Simulation summary

* hcp Hf: DFT-PBEsol resistivity times mean free path, ρλ (along c) 11.14 10⁻¹⁶ Ω m²
* HgSr (R-3m, rhombohedral): DFT-PBEsol resistivity times mean free path, ρλ (along c) 14.70 10⁻¹⁶ Ω m²
* PbCa (P4/mmm, tetragonal): DFT-PBEsol resistivity times mean free path, ρλ (along c) 31.98 10⁻¹⁶ Ω m²
* TiN (I4/mmm, tetragonal): DFT-PBEsol resistivity times mean free path, ρλ (along c) 5.905 10⁻¹⁶ Ω m²